compound & symmetry & theory & remark & result \\
\hline
Nb$_{3}$AlC & Cmcm & DFT (r2SCAN) & metallic, and in good metals electrons carry most of the heat & bulk over shear modulus 1.90; longitudinal sound speed 6.94 km/s; transverse sound speed 3.86 km/s; mean sound speed 4.29 km/s; Debye temperature 518 K; minimum lattice thermal conductivity 1.3 W/(m K) \\
Mg$_{2}$Pd$_{4}$Cu$_{2}$B & I4/mmm & DFT (r2SCAN) & - & states at the Fermi level per eV per atom of its element (Pd 4d) 0.21; states at the Fermi level per eV per atom of its element (Cu 3d) 0.12; states at the Fermi level per eV per atom of its element (B 2p) 0.52 \\
beta-Be$_{3}$N$_{2}$ & - & DFT (r2SCAN) & - & electron density of states mass 0.76 m_e; effective density of conduction states at 300 K 1.7e+19 per cm³; distance to the next conduction band 1.72 eV; hole mass 1.2 m_e; hole density of states mass 2.0 m_e; effective density of valence states at 300 K 7.2e+19 per cm³ \\
Ni4Cu3In & Pmma & DFT (r2SCAN) & - & net moment 0.03 μB/atom \\
Cr$_{2}$(NH$_{3}$)$_{6}$(NH$_{2}$)$_{3}$I$_{3}$ & P6$_{3}$/mmc & r2SCAN+rVV10 & - & energy of formation -0.54 eV/atom \\
Sr2BiSbSe5 & Cmc21 & r2SCAN+rVV10 & - & volume 29.0 Å³/atom \\
CsRbNa$_{2}$Br$_{4}$ & P2/m & r2SCAN+rVV10 & - & calculated least direct gap 4.62 eV \\
YFe6Co6 & Immm & DFT (r2SCAN) & - & nearest neighbours (Co–Co) 2.35 Å; nearest neighbours (Fe–Fe) 2.36 Å; nearest neighbours (Fe–Co) 2.41 Å; nearest neighbours (Y–Fe) 2.99 Å \\
CsRbHCl & R3m & r2SCAN+rVV10 & - & energy of formation -1.27 eV/atom \\
SnN$_{2}$I$_{2}$ & C2/m & r2SCAN+rVV10 & - & mean Bader charge (Sn) 0.97 e; mean Bader charge (N) -0.01 e; mean Bader charge (I) -0.47 e \\
CoNi$_{2}$Sn$_{4}$ & R$\bar{3}$m & DFT (r2SCAN) & - & shear modulus 49.3 GPa; Young's modulus 127 GPa; Poisson ratio 0.29; density 8.40 g/cm³; hydrostatic bulk modulus 101 GPa; universal anisotropy index 0.24 \\
CaBi4Si3O13 & P63 & DFT (r2SCAN) & - & field gradient Vzz (Ca) -3.53 ×10²¹ V/m²; field gradient's asymmetry (Ca) 0.00; quadrupole coupling size (Ca) 3.48 MHz; highest NQR line (Ca) 0.746 MHz; field gradient Vzz (Si) 1.97 ×10²¹ V/m²; field gradient's asymmetry (Si) 0.27 \\